DFT results

Calculations on the (100) surface of Ca3Rh (Pnma) (7.6 Å film) with SevenNet-l3i5 (machine-learned potential) yield a surface energy of 0.36 J/m^2.

Calculations on the (110) facet of MnFe3 intermetallic (P4/mmm, no. 123) (7.8 Å thick film) with DFT (PBEsol) yield a surface energy of 3.00 J/m^2.

Calculations on the (001) surface of ScSbO4 (P21/c) (5.3 Å film) with r2SCAN meta-GGA yield a surface energy of 1.47 J/m^2.

Calculations on the (0001) facet of TaRh3 intermetallic (P6_3/mmc, no. 194) (19.9 Å thick film) with PET-OMat-S (machine-learned potential) yield a surface energy of 2.17 J/m^2.

With r2SCAN meta-GGA, we obtain for the (100) facet of Ni3Cu2Ga intermetallic (Cmmm, no. 65) (3.7 Å thick film) a surface energy of 2.03 J/m^2.

With SevenNet-0 (machine-learned potential), we obtain for the (11-20) facet of Co2PdNi intermetallic (P-6m2, no. 187) (5.1 Å thick film) a surface energy of 2.00 J/m^2.

Calculations on AgScTe2O8 (010) (Cmmm, no. 65) (3.6 Å thick film) with mBEEF (remark: doubtful: it includes the strain energy of another functional's geometry) yield a surface energy of 0.39 J/m^2.

Calculations on the (110) facet of Zr4Zn3Al intermetallic (P4/mmm, no. 123) (4.3 Å thick film) with optPBE-vdW (remark: doubtful: it includes the strain energy of another functional's geometry) yield a surface energy of 1.67 J/m^2.

With HSE06 hybrid DFT, we obtain for the (110) facet of silver tin titanium sulfide Ag2SnTiS4 (Pmn2_1, no. 31) (10.5 Å thick film) a surface energy of 0.08 J/m^2.

Calculations on Ag2BaGeS4 (001) (I222, no. 23) (11.9 Å thick film) with rSCAN (remark: doubtful: it includes the strain energy of another functional's geometry) yield a surface energy of 0.35 J/m^2.

With DFT-LDA, we obtain for the (110) facet of TiV5 intermetallic (C2/m, no. 12) (14.5 Å thick film) (remark: doubtful: it includes the strain energy of another functional's geometry) a surface energy of 2.69 J/m^2.

Calculations on ordered Hg0.8Zn0.2S (100) (I-4m2, no. 119) (8.1 Å thick film) with DFT-LDA (remark: doubtful: it includes the strain energy of another functional's geometry) yield a surface energy of 0.37 J/m^2.

With DFT (PBEsol), we obtain for the (11-20) surface of LaCo2 (P6/mmm) (9.7 Å film) a surface energy of 1.69 J/m^2.

Calculations on the (10-10) surface of LuAgSn (P63mc) (8.0 Å film) with r2SCAN+SOC (remark: doubtful: it includes the strain energy of another functional's geometry) yield a surface energy of 1.34 J/m^2.

With SevenNet-l3i5 (machine-learned potential), we obtain for the (110) facet of Fe6CoPt2Ni intermetallic (P4mm, no. 99) (3.8 Å thick film) a surface energy of 1.39 J/m^2.

Calculations on La2NBi (100) (P4/nmm, no. 129) (9.5 Å thick film) with PET-OMat-S (machine-learned potential) yield a surface energy of 0.66 J/m^2.

With MS-B86bl, we obtain for the (010) facet of yttrium bismuth telluride Y3BiTe2 (C2/m, no. 12) (13.0 Å thick film) (remark: doubtful: it includes the strain energy of another functional's geometry) a surface energy of 0.62 J/m^2.

With HSE06 hybrid DFT, we obtain for the (110) facet of MgZr2Mo intermetallic (P4/mmm, no. 123) (4.8 Å thick film) (remark: doubtful: it includes the strain energy of another functional's geometry) a surface energy of 1.66 J/m^2.

With HSE06 hybrid DFT, we obtain for the (001) facet of hafnium vanadium oxide HfVO4 (P2_1/c, no. 14) (9.7 Å thick film) (remark: doubtful: it includes the strain energy of another functional's geometry) a surface energy of 0.95 J/m^2.

With PET-OMAD-S (machine-learned potential), we obtain for the (001) facet of rubidium copper telluride RbCuTe3 (C2/c, no. 15) (3.8 Å thick film) a surface energy of 0.26 J/m^2.

Calculations on the (11-20) facet of platinum nickel germanide Pt2NiGe4 (R-3m, no. 166) (7.8 Å thick film) with r2SCAN meta-GGA yield a surface energy of 1.05 J/m^2.

With HSE06 hybrid DFT, we obtain for the (10-10) facet of Y3PtPd2Sn3 intermetallic (P-62m, no. 189) (6.4 Å thick film) (remark: doubtful: it includes the strain energy of another functional's geometry) a surface energy of 1.33 J/m^2.

Calculations on the (11-20) facet of BaPdInGa intermetallic (R3m, no. 160) (4.5 Å thick film) with SevenNet-l3i5 (machine-learned potential) yield a surface energy of 0.50 J/m^2.

Calculations on the (010) facet of iron cobalt silicide FeCoSi (Pnma, no. 62) (3.7 Å thick film) with vdW-DF2 (remark: doubtful: it includes the strain energy of another functional's geometry) yield a surface energy of 1.28 J/m^2.